Simulation summary

[PBEsol] Sr2ZrTiO6 in Pmm2, #25, at 6 GPa: theoretical E_g (direct) = 2.683 eV
[HSE06] ordered Hf0.25Zr0.75O2 in P-42m, #111: theoretical E_g (direct) = 5.908 eV